Calculated properties

Calculations on TaVP (space group Pnma, #62) with r²SCAN yield a net magnetic moment μ of 0.00 Bohr magnetons per atom.

With r2SCAN+rVV10, we obtain for K2GeAs2 (space group P-4m2, #115) a net magnetic moment μ of 0.00 Bohr magnetons per atom.

With r2SCAN+rVV10, we obtain for H2O (space group P42nm) a net magnetic moment μ of 0.00 Bohr magnetons per atom.

Calculations on K2ZnSiSe4 (space group I-42m) with r²SCAN yield a net magnetic moment μ of 0.00 Bohr magnetons per atom.

Calculations on Sr2PdC3 (space group P-3m1, #164) with r²SCAN yield a net magnetic moment μ of 0.00 Bohr magnetons per atom.

With r²SCAN, we obtain for Sr2FeRhO4 (space group I4/mmm, #139) a net magnetic moment μ of 0.62 Bohr magnetons per atom.

With r²SCAN, we obtain for Co3Sn2Si (space group P6/mmm, #191) a net magnetic moment μ of 0.00 Bohr magnetons per atom.

With r2SCAN+rVV10, we obtain for CaBeAs2 (space group P4/nmm) a net magnetic moment μ of 0.00 Bohr magnetons per atom.

With r²SCAN, we obtain for Mg5InSi (space group P4/mmm) a net magnetic moment μ of 0.00 Bohr magnetons per atom.

Calculations on MgCu2Al (space group Fm-3m) with GGA-PBEsol yield a net magnetic moment μ of 0.00 Bohr magnetons per atom.

With GGA-PBEsol, we obtain for RbInH4 (space group I4_1/a, #88) a net magnetic moment μ of 0.00 Bohr magnetons per atom.

With GGA-PBEsol, we obtain for La4NiN4 (space group I4/mmm, #139) a net magnetic moment μ of 0.00 Bohr magnetons per atom.

Calculations on SrWO4 (space group P4/nbm) with HSE yield a net magnetic moment μ of 0.00 Bohr magnetons per atom.

With r2SCAN+rVV10, we obtain for SnGeO3 (space group R-3, #148) a net magnetic moment μ of 0.00 Bohr magnetons per atom.

With r²SCAN, we obtain for LiAlS2 (space group I-42d, #122) a net magnetic moment μ of 0.00 Bohr magnetons per atom.

Calculations on CsSnI3 (space group P4/mbm) with r2SCAN+rVV10 yield a net magnetic moment μ of 0.00 Bohr magnetons per atom.

Calculations on K3NaP2O6F2 (space group P-3m1) with r2SCAN+rVV10 yield a net magnetic moment μ of 0.00 Bohr magnetons per atom.

Calculations on Nb9O21(PO4) (space group C2, #5) with r²SCAN yield a net magnetic moment μ of 0.00 Bohr magnetons per atom.

Calculations on RbMgHF2 (space group Pmma, #51) with r2SCAN+rVV10 yield a net magnetic moment μ of 0.00 Bohr magnetons per atom.

With r2SCAN+rVV10, we obtain for Be(OH)F (space group P2_12_12_1, #19) a net magnetic moment μ of 0.00 Bohr magnetons per atom.

With r²SCAN, we obtain for ZrV2H3 (space group R-3, #148) (remark: the magnetic order is undecided) a net magnetic moment μ of 0.00 Bohr magnetons per atom.

Calculations on ThSn4Sb5 (space group R-3m, #166) with r²SCAN yield a net magnetic moment μ of 0.00 Bohr magnetons per atom.

Calculations on Y3C4Cl2 (space group C2/m, #12) with r2SCAN+rVV10 yield a net magnetic moment μ of 0.00 Bohr magnetons per atom.

Calculations on CaRu2P2 (space group I4/mmm, #139) with r²SCAN yield a net magnetic moment μ of 0.00 Bohr magnetons per atom.

With r²SCAN, we obtain for Li2MgB2 (space group P-6m2, #187) a net magnetic moment μ of 0.00 Bohr magnetons per atom.

With r2SCAN+rVV10, we obtain for Rb2HgBr2F2 (space group I4/mmm, #139) a net magnetic moment μ of 0.00 Bohr magnetons per atom.

Calculations on rock-salt HgO with optB86b-vdW yield a net magnetic moment μ of 0.00 Bohr magnetons per atom.

With r²SCAN, we obtain for CsCu4As2 (space group R-3m, #166) a net magnetic moment μ of 0.00 Bohr magnetons per atom.

With r²SCAN, we obtain for Yb3LuPd4 (space group Im-3m, #229) (remark: the magnetic order is undecided) a net magnetic moment μ of 0.05 Bohr magnetons per atom.

Calculations on LaNiCu4 (space group P-6m2, #187) with r²SCAN yield a net magnetic moment μ of 0.00 Bohr magnetons per atom.

With r2SCAN+rVV10, we obtain for TiV4B4P3 (space group P-6m2, #187) a net magnetic moment μ of 0.00 Bohr magnetons per atom.

With r2SCAN+rVV10, we obtain for CsGaTe2 (space group I-4m2, #119) a net magnetic moment μ of 0.00 Bohr magnetons per atom.